Simulation summary

formula & symmetry & functional & theoretical widest gap near the Fermi level [eV] & theoretical gap between filled and empty levels [eV] \\
\hline
tetragonal HK₂RbTe & P4/mmm, No. 123 & revPBE0 & 4.104 & 4.104 \\